HSE predicts that BaLaBiCuO₅ [P4mm] has a calculated least direct gap of 1.56 eV and a calculated band gap with spin-orbit coupling of 1.55 eV.

HSE gives CsAgCdTe₂ [I4̄m2] a calculated least direct gap of 1.86 eV, a calculated band gap with spin-orbit coupling of 1.60 eV and a calculated least direct gap with spin-orbit coupling of 1.60 eV.

HSE gives RhSBr [F-43m] a calculated least direct gap of 2.07 eV and a calculated band gap with spin-orbit coupling of 2.01 eV.

HSE predicts that NdClF2 [Cmcm] (remark: 4f levels left out) has a calculated least direct gap of 6.72 eV.

r2SCAN+rVV10 gives CdTe [I4/m] a calculated least direct gap of 1.27 eV and a calculated band gap with spin-orbit coupling of 1.12 eV. When CdTe (phase not stated) is measured, the band gap is 1.44 eV (298 K, one of two phases listed, phase not identified). When CdTe (sphalerite, F-43m) is measured, the band gap is 1.5 eV (at Γ).

HSE predicts that Cs₂Ac₂USe₆ [C2/m] has a calculated least direct gap of 2.58 eV.

HSE gives K2SiO2S [P-1] a calculated least direct gap of 4.82 eV and a calculated band gap with spin-orbit coupling of 4.78 eV.

r2SCAN+rVV10 gives Fr₂SiS₃ [C2/m] a calculated least direct gap of 3.35 eV, a calculated band gap with spin-orbit coupling of 3.32 eV and a calculated least direct gap with spin-orbit coupling of 3.33 eV.

HSE gives Tl4PuCl7 [C2/m] a calculated least direct gap of 3.66 eV.

HSE predicts that NaPaOSe₂ [Cmcm] has a calculated least direct gap of 1.72 eV, a calculated band gap with spin-orbit coupling of 1.57 eV and a calculated least direct gap with spin-orbit coupling of 1.57 eV.

HSE predicts that Cs₂LiTiCl₆ [Immm] has a calculated least direct gap of 2.56 eV.

HSE gives TiRhAs [F4̄3m] a calculated least direct gap of 2.37 eV and a calculated band gap with spin-orbit coupling of 1.59 eV.

HSE gives KNaZnCl₄ [P2₁/m] a calculated least direct gap of 5.96 eV and a calculated band gap with spin-orbit coupling of 5.95 eV.

HSE predicts that C24H21F2NO3 [P1] has a calculated least direct gap of 4.50 eV and a calculated band gap with spin-orbit coupling of 4.50 eV.

HSE gives BCl₃ [P6₃/m] a calculated least direct gap of 6.31 eV and a calculated band gap with spin-orbit coupling of 5.91 eV.

HSE gives C9H3F5O2 [P-1] a calculated least direct gap of 3.64 eV and a calculated band gap with spin-orbit coupling of 3.60 eV.